r2SCAN predicts that Zr₃TiSn₄O₁₂ (R-3) has a modulus of rigidity of 20 GPa and a Young's modulus of 50 GPa.
r2SCAN predicts that Nb₃S₄ (P6₃/m) has a modulus of rigidity of 53 GPa and a Young's modulus of 134 GPa.
r2SCAN gives yttrium oxysulphide (Y₂O₂S) (P6₃/mmc) a modulus of rigidity of 68 GPa and a Young's modulus of 174 GPa.
r2SCAN predicts that Sr2VO4I (Pbcm) has a modulus of rigidity of 30 GPa and a Young's modulus of 78 GPa.
r2SCAN predicts that Th₂Pa₂O₉ (P-3m1) has a modulus of rigidity of 75 GPa and a Young's modulus of 202 GPa.
r2SCAN+rVV10 gives CuBe₂GaTe₄ (I-4) a modulus of rigidity of 35 GPa and a Young's modulus of 88 GPa.
r2SCAN predicts that IrAl (P213) has a modulus of rigidity of 108 GPa and a Young's modulus of 280 GPa.
r2SCAN gives Rb₂SrTa₂O₇ (I4/mmm) a modulus of rigidity of 54 GPa and a Young's modulus of 136 GPa.
r2SCAN predicts that Ba10O(PO4)6 (P-6) has a modulus of rigidity of 29 GPa and a Young's modulus of 75 GPa.
r2SCAN+rVV10 predicts that CaHf2SnS6 (C2/m) has a modulus of rigidity of 31 GPa and a Young's modulus of 76 GPa.
r2SCAN+U gives Fe₂CrV₃O₁₂ (P-1) a modulus of rigidity of 47 GPa and a Young's modulus of 122 GPa.
r2SCAN gives Be₇C₂N₂ (Fd-3m) a modulus of rigidity of 227 GPa and a Young's modulus of 504 GPa.
r2SCAN+rVV10 gives o-MgB₁₂C₂ a modulus of rigidity of 227 GPa and a Young's modulus of 516 GPa.
r2SCAN predicts that Lu3Y4Pd4 (I4/mmm) has a modulus of rigidity of 33 GPa and a Young's modulus of 86 GPa.
r2SCAN+D4 predicts that Bi3SbTe6 (R-3m) has a modulus of rigidity of 17 GPa and a Young's modulus of 43 GPa.
r2SCAN+D4 predicts that Cd₂SbBr₂ (P2₁/c) has a modulus of rigidity of 10 GPa and a Young's modulus of 27 GPa.
r2SCAN gives Ti₂W₇N₁₀ (Pm) a modulus of rigidity of 216 GPa and a Young's modulus of 535 GPa.
r2SCAN predicts that Al2SiB2 (P63cm) has a modulus of rigidity of 127 GPa and a Young's modulus of 291 GPa.
r2SCAN gives LiTl8YCu6F24 (Pm-3) a modulus of rigidity of 25 GPa and a Young's modulus of 65 GPa.
PBEsol predicts that Ca3Al2Ge3O12 (Ia-3d) has a modulus of rigidity of 87 GPa and a Young's modulus of 219 GPa.
r2SCAN gives Ca2ZnN2 (I4/mmm) a modulus of rigidity of 49 GPa and a Young's modulus of 124 GPa.
r2SCAN+U gives Li₂Al₂VO₅ (C2/m) a modulus of rigidity of 113 GPa and a Young's modulus of 276 GPa.
r2SCAN predicts that CaTh4(AsO4)6 (I-4m2) has a modulus of rigidity of 37 GPa and a Young's modulus of 101 GPa.
r2SCAN predicts that Zn₅Te₄Se (P2₁) has a modulus of rigidity of 26 GPa and a Young's modulus of 66 GPa.